Simulation summary

ilmenite-type calcium stannate, silver on the calcium site (AgCa), 1 out of 8 | DFT-r2SCAN | cell parameter a 5.495 Å | c lattice constant 15.31 Å | mean dopant-site bond length (CN = 6) 2.371 Å | lattice volume change on a per-atom basis -0.182 %
CsH₆KSi (No. 216), neutral cesium vacancy (VCs), 72-atom cell, μi = μi(pure element) | r²SCAN+D3(BJ)-ATM | formation energy E_f 4.06 eV
NbO₆SnTa (No. 8) | DFT-HSE06 | volume 15.1 Å³/atom
ordered Sn₀.₆₂₅Ge₀.₃₇₅O (No. 25) | DFT-r2SCAN (remark: doubtful: it includes the strain energy of another functional's geometry) | heat of formation -1.31 eV per atom
cubic ReO3 (Pm-3m), S substituting for O, 1 in 24 | DFT-HSE06 | density of states N(E) averaged over approximately EF ± 0.4 eV 0.218 states/eV per atom
CsCl-type RhIn (Pm-3m), Ni substituting for Rh, 6.25% Ni | DFT-r2SCAN | cell parameter a 3.200 Å | mean dopant-site bond length (CN = 8) 2.747 Å | lattice volume change on a per-atom basis -0.352 %
MgB2C2 (Pnnm), neutral Mg vacancy, 60-atom cell, from the pure elements | DFT-HSE06 (remark: doubtful: it includes the strain energy of another functional's geometry) | formation energy E_f 3.63 eV
BiHO₆Se₂, neutral oxygen vacancy (VO) (site 4 of 6) in a sheet, simulation box of 30 atoms | r²SCAN+D3(BJ) (remark: doubtful) | electron affinity (EA) 2.43 eV
Pd₃S₈V₂, phosphorus on the sulfur site (P_S) (3-fold site) in a sheet, with 3.12% phosphorus | DFT-r2SCAN (remark: doubtful) | electron affinity (EA) 5.64 eV
ordered InSe₀.₇₅S₀.₂₅ (No. 186), bismuth on the selenium site (BiSe) (site 3 of 3), 1 out of 18 | rVV10 | energy of substitution 1.92 eV
Mo₅Nb₆Pt(001) slab (No. 71), 20.3 Å thin film | HSE12 | density of states N(E) averaged over approximately EF ± 0.2 eV 0.440 states/eV per atom
CdGeNa₂O₄ (No. 82), neutral germanium vacancy (VGe), 40-atom cell, μi = μi(pure element) | SevenNet-l3i5+D3(BJ) (machine-learned potential) | formation energy E_f 11.13 eV